First-principles data

MoAl intermetallic (space group Cmmm, #65), +1.5% uniaxial strain along [100] by GGA-PBEsol => near-Fermi-level density of states (DOS, window half-width ≈ 0.2 eV) 0.592 states/eV per atom, uniaxial stress (tension positive) 2.799 GPa
MoCr₃ intermetallic (space group Cmmm, #65) by r²SCAN => near-Fermi-level density of states (DOS, window half-width ≈ 0.2 eV) 0.645 states/eV per atom, mean Fermi velocity ⟨v_F⟩ 5.307 10⁵ m/s
WPBr (space group P-6m2) by rev-vdW-DF2 => near-Fermi-level density of states (DOS, window half-width ≈ 0.2 eV) 0.890 states/eV per atom
Zr₂Nb₃C₂N₃ (space group R3m, #160) by r²SCAN => near-Fermi-level density of states (DOS, window half-width ≈ 0.2 eV) 0.327 states/eV per atom
rubidium copper aluminum nitride (RbCuAlN₂) (space group P4̄m2, #115), -0.5% biaxial strain in the (001) plane by DFT-LDA => near-Fermi-level density of states (DOS, window half-width ≈ 0.2 eV) 0.346 states/eV per atom, spin polarization near E_F 26.08 %, maximum local spin moment 0.325 Bohr magnetons
face-centered cubic Ni by GGA-PBE => near-Fermi-level density of states (DOS, window half-width ≈ 0.2 eV) 1.627 states/eV per atom, mean Fermi velocity ⟨v_F⟩ 2.898 10⁵ m/s, spin polarization near E_F -78.66 %, Hill shear modulus 95.05 GPa, E_Hill 245.7 GPa, elastic stiffness coefficient c11 275.7 GPa [measured: shear modulus 76 GPa (electroformed), Young's modulus 210 GPa (approximate), C11 247 GPa (fcc)]
AuAg7InSn (space group Pm) by PBEsol+D3(BJ) => near-Fermi-level density of states (DOS, window half-width ≈ 0.2 eV) 0.308 states/eV per atom
titanium molybdenum nitride (TiMo₃N₂) (space group Imm2, #44) by GGA-PBEsol => near-Fermi-level density of states (DOS, window half-width ≈ 0.2 eV) 0.396 states/eV per atom
titanium tungsten vanadium silicide (Ti₂WVSi₄) (space group Pmmm, #47) by DFT-LDA => near-Fermi-level density of states (DOS, window half-width ≈ 0.2 eV) 0.559 states/eV per atom
TiTa intermetallic (space group P4/mmm, #123) by SCAN => near-Fermi-level density of states (DOS, window half-width ≈ 0.2 eV) 1.378 states/eV per atom
sodium zinc germanide (Na₂ZnGe) (space group Cmcm, #63), +3.6% shear strain between [010] and [100] by GGA-PBE (remark: doubtful) => near-Fermi-level density of states (DOS, window half-width ≈ 0.2 eV) 0.084 states/eV per atom
hafnium tantalum niobium nitride (HfTaNb₂N₄) (space group P2/m, #10), at 10 GPa by SCAN => near-Fermi-level density of states (DOS, window half-width ≈ 0.2 eV) 0.359 states/eV per atom